- ZrTi2CuN in P4/mmm: PET-OMAD-S (machine-learned potential) bulk modulus B 158 GPa
- Ta2Mn2Ir3Rh in Fmmm: DFT (PBEsol) bulk modulus B 280 GPa
- Y3Sc3AuSi2 in P-62m: DFT (PBEsol) bulk modulus B 80 GPa
- Ni3FeAl4 in P4/mmm: HSE12s bulk modulus B 178 GPa
- Ti4PtS5Se5 in P3m1: rVV10 bulk modulus B 40 GPa
- Cd3HgSSe3 in Amm2: DFT-LDA bulk modulus B 67 GPa
- Ta3W in P4/mmm: DFT (PBEsol) bulk modulus B 235 GPa
- RuNiAgAl2 in I4mm: PET-OMat-S (machine-learned potential) bulk modulus B 142 GPa
- Sc2YN3 in P-3m1: DFT (PBEsol) bulk modulus B 195 GPa
- CaLa2Se4 in Fd-3m: PET-MAD-S 1.6 (machine-learned potential) bulk modulus B 43 GPa
- YCuSnSe3 in Ama2: SevenNet-l3i5 (machine-learned potential) bulk modulus B 32 GPa
- Hg6S2Te3Se in P1: Stillinger-Weber (force field) bulk modulus B 50 GPa
- MnSi2 in P6422: HISS (remark: doubtful) bulk modulus B 76 GPa
- Ni3In2Bi in P6/mmm: HSE06 hybrid DFT bulk modulus B 111 GPa
- Sc2CuAl3 in Cm: HSE06 hybrid DFT bulk modulus B 88 GPa
- NbCoNiAl in F-43m: DFT (PBEsol) bulk modulus B 203 GPa
- Li2ZnSiTe4 in I-42m: PET-OMAD-S (machine-learned potential) bulk modulus B 30 GPa
- CuAl5O8 in F-43m: MACE-MPA-0 (machine-learned potential) bulk modulus B 210 GPa
- BeCd4Se5 in I-4: DFT (PBEsol) bulk modulus B 56 GPa
- TiWIr6 in P4/mmm: DFT (PBEsol) bulk modulus B 355 GPa
- Ga3BN2P2 in P-4m2: PET-OMAD-S (machine-learned potential) bulk modulus B 140 GPa
- Y3OsZn2 in P4/mmm: DFT (PBEsol) bulk modulus B 84 GPa
- YbPdAg4 in F-43m: DFT (PBEsol) bulk modulus B 103 GPa
- CuAg3In2 in P2/m: DFT (PBEsol) (remark: doubtful: it relaxed to a cell whose proportions differ from the given one's by over 8%) bulk modulus B 98 GPa